Calculated properties

* gaseous Cr(acac)⁻, septet, anion of: (acetylacetonato)chromium: B2GP-PLYP-D3(BJ)//ωB97X-D3(BJ) (remark: the quintet is spin-contaminated, so the true gap may differ much) quintet electronic energy relative to the septet 0.49 eV
* CNH2 adsorbed on Ru/Si-terminated CsCl-type RuSi(110): RPBE//rev-vdW-DF2 (remark: the same calculation in rev-vdW-DF2 missed its lab check) formation energy relative to CH4(g), NH3(g) and H2(g) 2.37 eV
* beta-Ga2O3 (C2/m) containing 1.6×10²¹ molybdenum atoms per cubic centimeter in place of 4.17% of its gallium atoms, dopants: neutral and periodic, site neighbors: 6 O, lattice: undoped r2SCAN, SOC: off: DFT-r2SCAN (remark: not checked against measurements; other states lie between the host-like edges) computed change in the gap between the host-like VBM and CBM on doping 0.163 eV
* Co(Me-amd) adsorbed on Co/Si-terminated CoSi2(110), Me-amd: N,N'-dimethylacetamidinate: optB88-vdW//rev-vdW-DF2 (remark: the same calculation in rev-vdW-DF2 missed its lab check) ΔE_form (ref. Co(s), CH4(g), NH3(g), H2(g)) 1.96 eV
* GeF2⁺ → GeF⁺ + F (gas phase): ωB97M-V//ωB97X-D3(BJ) (remark: not checked against measurements) energy of dissociation at 0 K 1.53 eV
* gaseous BEtCl2, name: dichloro(ethyl)borane: B2GP-PLYP-D3(BJ)//ωB97X-D3(BJ) (remark: not checked against measurements; the ion is at best metastable) electron affinity E(optimized neutral) − E(optimized anion) 0.02 eV, negative-ion vertical detachment energy 1.13 eV
* single oxygen vacancy with an added NH unit near the amorphous Al2O3/amorphous InGaZnO4 heterointerface, in the amorphous InGaZnO4, 6.4 Å away from interface 1: TASK (remark: one site in one model; shallow levels aren't counted; the passivant doesn't stay bonded at the defect; includes a wider rearrangement of the stack) equilibrium charge state for EF = E_VBM of a-InGaZnO4 4 e, most stable charge state when EF lies at the CBM of a-InGaZnO4 0.00 e
* TaSi2 (P6222, hexagonal), Ta-rich by 0.2 at.%: RPBE + transition-state theory with r2SCAN vibrations (remark: the same calculation in r2SCAN missed its lab check on diffusion in compounds; a lower path may exist) Ea of Ta net-transport diffusivity (not tracer) at 300 °C, ⊥ c 2.23 eV, log10 of the mass-transport (not tracer) diffusion coefficient of Ta in cm²/s at 100 °C in the basal plane -34.4, log10 of the mass-transport (not tracer) diffusion coefficient of Ta in cm²/s at 300 °C in the basal plane -23.9, log10 of the mass-transport (not tracer) diffusion coefficient of Ta in cm²/s at 400 °C in the basal plane -21.0